Computed values

When Hf2TiN2 [R-3m, rhombohedral] (lattice fixed to that of Hf2ZrN2) is calculated with DFT (r2SCAN), the ρλ along the c-axis is 19.39 10⁻¹⁶ Ω m².
We ran DFT (r2SCAN) on pyrite-type magnesium peroxide (ε = +3% along [001], all other strain components zero) and found that its frequency of the lowest Γ-point optical mode (negative values denote imaginary frequencies) is 220.6 cm⁻¹.
We ran DFT (PBEsol) on CaIn2PbBr6 [R3, rhombohedral] (uniaxially strained by -1.5% along [0001]) and found that its volume per atom is 35.3 Å³/atom.
When CrCoGe [P6_3/mmc, hexagonal] is calculated with HISS (remark: doubtful: it relaxed to a cell whose proportions differ from the given one's by over 8%), the magnetic moment is 1.62 μB per atom.
When AlPO2S2 [P1] is calculated with DFT (PBEsol), the volume per atom is 19.0 Å³/atom.
When Ba2Cu2CoO2S2 [I4/mmm, tetragonal] (P = 6 GPa) is calculated with hybrid DFT (HSE06), the calculated energy band gap is 0.00 eV.
We ran DFT (r2SCAN) on bromellite (beryllium oxide) and found that its elastic constant C44 is 146.8 GPa, its ν (Hill average) is 0.202, its longitudinal wave velocity of the polycrystalline aggregate is 12.08 km/s, its vt (polycrystal) is 7.384 km/s and its θD from elastic constants is 1276 K. In experiments on it, the C44 is 153 GPa (bromellite), the Poisson's ratio is 0.26 (hexagonal, ceramic, 99.5% pure), the longitudinal speed of sound is 11910 m/s (porosity 0.006), the transverse speed of sound is 7.279 km/s (wurtzite, 298 K, Hill average from single-crystal constants, ultrasonic pulse) and the Debye temperature is 1261.8 K (wurtzite, 298 K, from elastic constants, Hill average of single-crystal constants, ultrasonic pulse).
We ran HSE12s on GaSb3As4 [P-3m1] and found that its calculated energy band gap is 0.00 eV.
When ordered BeCd0.25Zn0.75Te2 [P3m1, trigonal] is calculated with DFT (PBEsol), the volume per atom is 25.6 Å³/atom.
When LaRu [P6_3/mmc, hexagonal] is calculated with MS-PBEl, the calculated energy band gap is 0.00 eV.
When IrB [Cmcm] is calculated with DFT (PBEsol), the volume per atom is 10.3 Å³/atom.
We ran CHGNet 0.3.0 (machine-learned potential) on SrCu2O2 [I4_1/amd, tetragonal] (uniaxially strained by -0.8% along [110]) and found that its volume per atom is 14.9 Å³/atom.
We ran AM05 on TiVSi2C4 [Pm, monoclinic] and found that its mean density of states in a window of roughly ±0.4 eV centred on EF is 0.432 states/eV per atom and its mixing energy relative to TiSi3C4 and TiV3C4 in the Pmm2 structure is 77.06 meV atom⁻¹.
We ran AM05 on Ag2PAsO6 [P-1] and found that its effective mass of electrons is 0.40 m_0.
When ordered Mg0.5Cd0.25Zn0.25S [R3m, rhombohedral] is calculated with MS0, the hole effective mass (harmonic mean over directions) is 0.628 m_0.
We ran PET-OMat-S (machine-learned potential) on Cu2Ag [Fd-3m, cubic] and found that its arithmetic mean of the Voigt and Reuss shear moduli is 39.33 GPa, its isotropic Young's modulus in the Voigt–Reuss–Hill (VRH) scheme is 105.8 GPa, its elastic constant C11 is 153.4 GPa, its elastic constant C12 is 93.79 GPa, its elastic constant C44 is 47.34 GPa and its ν (Hill average) is 0.345.